Simulation summary

Rh3Cu7 (110) (C2/m), 3.5 Å film by HSE06 -> vacuum work function 4.6 eV
Sc2NO (001) (C2/c), 8.9 Å film by PBEsol -> vacuum work function 1.6 eV
Ba9In4 (101) (I4/m), 16.2 Å film by PBEsol -> vacuum work function 2.3 eV
TaNb3C2N2 (11-20) (P-6m2), 6.0 Å film by HSE06 -> vacuum work function 4.0 eV
Ta2NbGa2 (100) (P4/mbm), 6.8 Å film by BEEF-vdW -> vacuum work function 4.5 eV
VCu2 (P6/mmm), (11-20) surface, 8.3 Å film by OFR2 -> vacuum work function 4.9 eV
Au2Sn3 (0001) (P6_3/mmc), 19.7 Å film by SG4 -> vacuum work function 4.1 eV
YRhPdZn (110) (F-43m), 4.5 Å film by r2SCAN+D3(BJ)-ATM -> vacuum work function 3.3 eV
IrAg2Zn8 (010) (Immm), 10.1 Å film by PBEsol -> vacuum work function 4.5 eV
SrPd4Si2 (001) (P4_2/mnm), 9.4 Å film by HSE06 -> vacuum work function 3.6 eV
Au2AgAl (110) (P4/mmm), 6.6 Å film by r2SCAN+D3(BJ) -> vacuum work function 4.6 eV
Ir8Cu (110) (I4/mmm), 11.4 Å film by r2SCAN+SOC -> vacuum work function 5.6 eV